Computed values

At the r2SCAN level, CdH (cadmium hydride) (#225) shows a magnetic moment per atom of 0.00 μB per atom. According to PBE, TaO2I2 (#139) has a magnetic moment per atom of 0.00 μB per atom. At the r2SCAN level, Y3RhP (yttrium rhodium phosphide) (#63) shows a magnetic moment per atom of 0.15 μB per atom. At the PBE level, TlGeBr3 (R-3) shows a magnetic moment per atom of 0.00 μB per atom. At the r2SCAN level, PbSO4 (#88) shows a magnetic moment per atom of 0.00 μB per atom. According to r2SCAN, NiPb intermetallic (#194) has a magnetic moment per atom of 0.00 μB per atom. According to optB86b-vdW, MgAl2As2Se4 (#164) has a magnetic moment per atom of 0.00 μB per atom. At the r²SCAN+rVV10 level, kesterite-type Cu2ZnGeTe4 shows a magnetic moment per atom of 0.00 μB per atom. According to HSE06+D3, KC2N2 (#71) has a magnetic moment per atom of 0.00 μB per atom. At the r2SCAN level, ScPa3N6 (scandium protactinium nitride) (#148) shows a magnetic moment per atom of 0.00 μB per atom. At the r²SCAN+D3 level, Lu2H2OI2 (#156) shows a magnetic moment per atom of 0.00 μB per atom. At the r²SCAN+rVV10 level, RbNa(BH4)2 (#166) shows a magnetic moment per atom of 0.00 μB per atom. According to r²SCAN+rVV10, SrRhN (strontium rhodium nitride) (#131) has a magnetic moment per atom of 0.00 μB per atom. According to r2SCAN, Ta2WAlC2 (tantalum tungsten aluminum carbide) (#194) has a magnetic moment per atom of 0.00 μB per atom. According to r2SCAN, PdPt2Si6 (palladium platinum silicide) (#139) has a magnetic moment per atom of 0.00 μB per atom. According to r²SCAN+rVV10, LuIrC (lutetium iridium carbide) (#131) has a magnetic moment per atom of 0.00 μB per atom.